First-principles data

ωB97M-V//ωB97X-D3(BJ) gives the gas-phase dissociation IrMeCl⁺ → IrMe⁺ + Cl (remark: not checked against measurements) a dissociation energy at 0 K of 3.02 eV. r2SCAN+rVV10 gives the initially bare monoclinic ZrO₂ (1̄11) surface at a HF coverage of 1.5 nm⁻² (1.33 nm² supercell) (remark: from a provisional projection) an initial mean ICOHP of intact Zr–O backbonds, surface Zr later bonded to 1 added F of -4.45 eV and a mean ICOHP of the intact Zr–O back bonds after modification, for surface Zr bonded to 1 added F of -3.84 eV. r2SCAN + SOC predicts that β′-AgZn (Pm3̄m) (remark: not checked against measurements) has a squared Drude plasma energy of 92.8 eV². PBE0-D3(BJ)//ωB97X-D3(BJ) gives gaseous MnBr(CO)2⁻ (quartet, anion of: bromodicarbonylmanganese) (remark: the doublet is spin-contaminated, so the true gap may differ much; a ground state's spin is unsure) an electronic energy of the doublet relative to the quartet of 0.36 eV. r2SCAN meta-GGA gives the point defect Mnᵢ in GeSi₃ (P4̄m2) (ordered phase of the alloy) (remark: may be far off, from a poor partition) a Bader charge of the Mn atom in charge state +2 of 0.84 e, a Bader charge of the Mn atom in charge state +1 of 0.66 e and a Bader charge of the Mn atom in charge state 0 of 0.51 e. LAK on r2SCAN geometries gives an O atom (bonded to 2 In and 1 Zn; 3.57 Å from the defect) at interstitial H (charge -1; as H on metal; nearest metals In at 1.8 Å, Ga at 3.0 Å, Ga at 3.0 Å, In at 3.0 Å and Zn at 3.1 Å) in a-InGaZnO₄ (low density, 4.75 g/cc) (remark: such values missed their lab check; a learned potential made the glass; usually not the lowest form at this charge) a ¹⁷O quadrupolar coupling constant C_Q of 3.99 MHz. rev-vdW-DF2//r2SCAN+rVV10 predicts that the reaction [CH3S]* + MoO2Cl2 → Cl* + [CH3S]MoO2Cl at a full inhibitor layer of methanethiol (bound by MeSH + OH* → CH3S* + H2O; 4.5 per nm²) on a-Al₂O₃ with a surface OH coverage of 7.2 per nm² (surface cell area 1.11 nm²) (remark: not checked against measurements; one patch of a glass that a learned potential made; the slab has a lower form) has an energy change of reaction from isolated reactants to adsorbed products of -0.92 eV and a reaction energy including product desorption, relative to the separated reactants of -0.31 eV. transition-state theory on HSE06-D3(BJ)//r2SCAN+rVV10 predicts that the reaction Si-H* + Si2H6 → Si-SiH3* + SiH4 (ligand exchange on a hydrogen-ended surface) on Si(100)-(2×1), with one H on each dimer atom (1.18 nm² cell) (remark: not checked against measurements) has a log10 of the pseudo-first-order rate constant (s⁻¹) for reaction of a free site with the gas at 1 Torr and 100 °C of -21.3, a log10 of the pseudo-first-order rate constant (s⁻¹) for reaction of a free site with the gas at 1 Torr and 200 °C of -16.3, a log10 of the pseudo-first-order rate constant (s⁻¹) for reaction of a free site with the gas at 1 Torr and 300 °C of -13.1, a log10 of the pseudo-first-order rate constant (s⁻¹) for reaction of a free site with the gas at 1 Torr and 400 °C of -10.8, a log10 surface reaction rate constant (s⁻¹, from the adsorbed state, 100 °C) of -17.1 and a log10 surface reaction rate constant (s⁻¹, from the adsorbed state, 200 °C) of -10.8. ωB97X-D3(BJ) gives gaseous Ni(NH2)⁻ (triplet, anion of: amidonickel) (remark: a ground state's spin is unsure) a distance between Ni and N of 1.863 angstrom. HSE06 hybrid DFT predicts that the Mg(Al)–v(N) pair in AlN (lowest-energy structure taken separately for each charge) (remark: not checked against measurements) has a relaxation volume for q = +1, EF at the VBM of 6.7 Å³, a trace of the relaxation volume tensor for q = +1, EF at the CBM of 13.7 Å³, a strain derivative of the defect formation energy, dE_f/dε, for biaxial tension in the (001) plane, q = +1, EF at the VBM of -60 meV/%, a rate of change of the formation energy with uniaxial-stress tensile strain along [100], q = +1, Fermi energy at the valence band edge, lowest value over orientations of -27 meV/% and an upper limit over orientations of the formation energy vs. tensile strain slope, uniaxial stress along [100], charge +1, Fermi energy at the valence band edge of -18 meV/%. rev-vdW-DF2 predicts that CH3Cl adsorbed on Rh(211) has a ΔZPE_ads of 0.02 eV, a net Bader charge of the adsorbate of 0.07 e, a Δφ on adsorption at 1.07 nm² per adsorbate of -0.77 eV and a harmonic ν_max of the adsorbate of 3100 cm-1. ωB97M-V/SMD//B3LYP-D4 with no outer waters gives aqueous [Co(NO3)(OH)(H2O)4] (octahedral, quartet, ligand bound by 1 O; ligand, in any protonation state: nitrate) an orbital energy of the HOMO of -9.490 eV, a LUMO energy (may be a diffuse state) of 0.561 eV, a continuum solvation free energy ΔG_solv of -212.5 kJ/mol and a dipole moment of 17.41 D.